With PET-OMAD-S (machine-learned potential), we obtain for the (110) surface of Ni<sub>2</sub>AgSn [No. 225] (4.3 Å film) a specific surface energy of 1.17 J m⁻².
With rVV10, we obtain for the (110) surface of ordered In<sub>0.5</sub>Al<sub>0.5</sub>P [No. 26] (10.4 Å film) a specific surface energy of 0.80 J m⁻².
With PET-MAD-S 1.6 (machine-learned potential), we obtain for the (010) surface of Sn2Ge3S2Te3 [Cm] (6.2 Å film) a specific surface energy of 0.41 J m⁻².
Calculations on the (010) surface of SnGeSb2Te5 [Cm] (6.2 Å film) with PET-MAD-S 1.6 (machine-learned potential) yield a specific surface energy of 0.09 J m⁻².